NbWIr6 [P-6m2]
functional: revPBE
electronic density of states near the Fermi level (within about 0.2 eV): 0.448 states/eV per atom

Cl₄InLi [R3̄m]
functional: PET-OMat-S+D3(BJ) (machine-learned potential)
volume per atom: 22.4 Å³ per atom